Within rigid-ion Morse (force field), stishovite (SiO2) is found to have an energy relative to the P41212 structure of 200.8 meV/atom.